{"formula": "Ba8Bi4FN", "sg": "C2/m", "xc": "PET-MAD-S 1.6 (machine-learned potential)", "remark": "without LO-TO splitting", "highest-frequency Γ mode without LO–TO splitting [1/cm]": 400}